Simulation summary

Q: What does PET-OMat-S (machine-learned potential) give for Sn$_3$Si$_3$CGe$_5$ (space group #156)?
A: The average volume per atom is 23.5 Å3/atom.